DFT results

the reaction CH3CH2CH2CH* → CH3CH2CH2C* + H* on Ru(0001)
functional: harmonic transition-state theory on r²SCAN+rVV10//rev-vdW-DF2
remark: the same calculation in rev-vdW-DF2 missed its lab check on barriers
log10 k_fwd (s⁻¹) at 200 °C: 13.0
log10 k_fwd (s⁻¹) at 300 °C: 13.1
log10 k_fwd (s⁻¹) at 400 °C: 13.1
log10 of the reverse rate coefficient in s⁻¹ per surface site at 300 °C, for unit coverages of the reacting species: 5.3

the reaction CH3NH* → CH3N* + H* on Si-terminated hexagonal MoSi2(10-11)
functional: harmonic transition-state theory on rev-vdW-DF2
remark: this method missed its lab check on barriers
log10 k_fwd (s⁻¹) at 200 °C: 2.8
log10 k_fwd (s⁻¹) at 300 °C: 4.7
log10 k_fwd (s⁻¹) at 400 °C: 6.0
log10 of the reverse rate coefficient in s⁻¹ per surface site at 300 °C, for unit coverages of the reacting species: 4.1

reaction Rh(C2H4)2(Cp)* → Rh(C2H4)(Cp)* + C2H4* on Si-terminated MnP-type RhSi(011) (axes b < a < c)
functional: harmonic transition-state theory on rev-vdW-DF2
remark: this method missed its lab check on barriers
log10 k_fwd (s⁻¹) at 200 °C: 8.7
log10 k_fwd (s⁻¹) at 300 °C: 9.7
log10 k_fwd (s⁻¹) at 400 °C: 10.4
log10 of the reverse rate coefficient in s⁻¹ per surface site at 300 °C, for unit coverages of the reacting species: -4.9
log10 of the reactive sticking probability at 300 °C: -0.6

reaction Ir(acac)3* → Ir(acac)2* + acac* on Ir(111) precovered with 1.2 acac per nm², 1.61 nm² cell, acac: acetylacetonate
functional: harmonic transition-state theory on RPBE//rev-vdW-DF2
remark: the barrier may be far too high, as the path may not begin at the reactant's lowest pose; DFT didn't follow the whole path; may be too fast, as any rise to the separated fragments isn't counted; the reactant is unbound in this method, so this means little
log10 k_fwd (s⁻¹) at 200 °C: -0.3
log10 k_fwd (s⁻¹) at 300 °C: 2.2
log10 k_fwd (s⁻¹) at 400 °C: 3.9